Calculated properties

Compound  Symmetry  Case  Method  Remark  Result  expt.
TaCrN2  Imm2, #44  constrained to the TaNbN2 lattice  PBEsol  -  electronic DOS in a window of about ±0.2 eV centered on the Fermi energy 0.515 states/eV per atom; average Fermi velocity 1.966 10⁵ m/s; spin polarization near the Fermi level 80.72 %; largest atomic spin magnetic moment 1.089 Bohr magnetons  -
TaWC2  P4/mmm, #123  biaxially strained by +3.6% in the (100) plane  r2SCAN  -  electronic DOS in a window of about ±0.2 eV centered on the Fermi energy 0.435 states/eV per atom; average Fermi velocity 7.632 10⁵ m/s; average in-plane stress (tensile positive) 21.80 GPa  -
SbNbP2Cl2  P-6m2, #187  -  PBE+D3(BJ)  -  electronic DOS in a window of about ±0.2 eV centered on the Fermi energy 0.501 states/eV per atom  -
CaCu5-type LaNi5  P6/mmm, #191  biaxially strained by +0.8% in the (0001) plane  WC  -  electronic DOS in a window of about ±0.2 eV centered on the Fermi energy 1.083 states/eV per atom; spin polarization near the Fermi level -17.05 %; largest atomic spin magnetic moment 0.275 Bohr magnetons  -
NbSnS4  -  sheet  r2SCAN  -  electronic DOS in a window of about ±0.2 eV centered on the Fermi energy 0.436 states/eV per atom  -
WC-type NbN  P-6m2, #187  -  MS2  -  electronic DOS in a window of about ±0.2 eV centered on the Fermi energy 0.084 states/eV per atom  -
nisbite (NiSb2)  -  -  AM05  -  electronic DOS in a window of about ±0.2 eV centered on the Fermi energy 0.433 states/eV per atom  -
NbWS2Te2  -  two-dimensional (2D) nanosheet, -0.5% in-plane biaxial strain  rVV10  -  electronic DOS in a window of about ±0.2 eV centered on the Fermi energy 0.704 states/eV per atom  -
ordered CdSe0.25S0.75  Pm-3m, #221  -  PBEsol  doubtful  electronic DOS in a window of about ±0.2 eV centered on the Fermi energy 0.087 states/eV per atom  -
Ti2W2IrCu3  I4mm, #107  -  PBEsol  -  electronic DOS in a window of about ±0.2 eV centered on the Fermi energy 0.748 states/eV per atom  -
Sn2C  Imma, #74  constrained to the Ge2C lattice  LDA  -  electronic DOS in a window of about ±0.2 eV centered on the Fermi energy 0.390 states/eV per atom  -
CdMg2Sb2  P-3m1, #164  -  PBE  -  electronic DOS in a window of about ±0.2 eV centered on the Fermi energy 0.196 states/eV per atom  -
ordered TiSi0.5Ge1.5  C2, #5  uniaxial [001] strain of -0.5%  r2SCAN  -  electronic DOS in a window of about ±0.2 eV centered on the Fermi energy 0.332 states/eV per atom; strain energy Es 0.355 meV atom⁻¹; σ (uniaxial, tension positive) -1.371 GPa  -
Co3Au  Pm-3m, #221  -  PBEsol  -  electronic DOS in a window of about ±0.2 eV centered on the Fermi energy 1.060 states/eV per atom; average Fermi velocity 3.448 10⁵ m/s; spin polarization near the Fermi level -74.59 %; modulus of rigidity (Hill average) 106.9 GPa; Hill Young's modulus EH 274.9 GPa; single-crystal elastic constant C11 310.8 GPa  -
Ru2RhPt  P3m1, #156  uniaxial [1-100] strain of -2.4%  revTPSS  doubtful: the k-mesh, or the interpolation on it, may be too coarse  electronic DOS in a window of about ±0.2 eV centered on the Fermi energy 1.172 states/eV per atom  -
fcc Ni  -  -  PBE  -  electronic DOS in a window of about ±0.2 eV centered on the Fermi energy 1.646 states/eV per atom; average Fermi velocity 2.866 10⁵ m/s; spin polarization near the Fermi level -78.67 %; modulus of rigidity (Hill average) 96.70 GPa; Hill Young's modulus EH 250.1 GPa; single-crystal elastic constant C12 161.6 GPa  shear modulus = 79 GPa (fcc, commercial purity), Young's modulus = 210 GPa (approximate), C12 = 153 GPa (fcc, 300 K)